DFT results

## zinc-blende MgSe (space group F-43m), Mn substituting for Mg, 1 in 27
r²SCAN results
net spin moment of the cell: 5 μB
largest spin moment on one atom: 4.468 μB

## TiMo2 (space group I4/mmm)
LDA results
remark: doubtful: it includes the strain energy of another functional's geometry
formation energy: -0.16 eV/atom

## tungsten sulfide selenide (WSeS) (space group P-6m2, #187), neutral V_{S}, 24-atom cell
r2SCAN+rVV10 results
mean outward shift of the defect site's first shell of neighbours: -0.037 Å
largest shift of a host atom: 0.040 Å

## YCuMnGe2 (space group I-4m2), neutral Ge vacancy, 25-atom cell
r²SCAN results
density of states within about 0.4 eV of the Fermi level: 0.391 states/eV per atom
spin polarisation near the Fermi level: -21.43 %
net spin moment of the cell: 20.21 μB
largest spin moment on one atom: 4.056 μB

## (100) Al3MoTi2 surface (space group Cmmm, #65), 4.1 Å film
r2SCAN+SOC results
density of states within about 0.2 eV of the Fermi level: 0.898 states/eV per atom

## ordered InP0.375As0.625 (space group Cm, #8), Hg_{In} (site 6 of 6), 1 in 16
LDA results
computed gap between filled and empty levels: 0.000 eV

## Sn2Ni2ScLa (space group P-3m1, #164)
optB88-vdW results
formation energy: -0.63 eV/atom

## Al3Ca4Si (space group Pmm2, #25), neutral H_{i}, 32-atom cell
GGA-PBEsol results
density of states within about 0.4 eV of the Fermi level: 0.574 states/eV per atom

## Ba2CaB2Se3S3 (space group P1)
r²SCAN results
electron effective mass: 0.86 m_e

## GaMnGe (space group P4/nmm, #129), Hf_{Mn}, 1 in 8
r²SCAN results
lattice constant a: 4.021 Å
lattice constant c: 6.014 Å
mean distance from the doped site to its 12 nearest neighbours: 2.800 Å
change in volume per atom: 1.658 %

## NiCrBaAs2 (space group I-4m2, #119), neutral Cr_{Ni}, 25-atom cell
r²SCAN results
remark: doubtful
density of states within about 0.4 eV of the Fermi level: 0.421 states/eV per atom
spin polarisation near the Fermi level: 83.99 %
net spin moment of the cell: 16 μB
largest spin moment on one atom: 3.285 μB

## AlCoPu (space group P-62m, #189), In_{Al}, 16.7% In
GAM results
remark: doubtful
density of states within about 0.4 eV of the Fermi level: 2.111 states/eV per atom
spin polarisation near the Fermi level: 70.37 %
net spin moment of the cell: 28.73 μB
largest spin moment on one atom: 5.327 μB